Computed values

| crystal | case | method | remark | closest C(ads)–Mo(surf) contact [angstrom] | maximum C-C bond length within the adsorbate [angstrom] | d_max(C-H) within the adsorbate [angstrom] |
|---|---|---|---|---|---|---|
| CCHCHCHC on Mo(110) with 10.7 preadsorbed O atoms per nm² | 1.12 nm² cell | rev-vdW-DF2 | the layer rearranges into a higher form than its reference, and a lower one may exist; the layer has a lower arrangement that the search missed | 2.11 | 1.43 | 1.10 |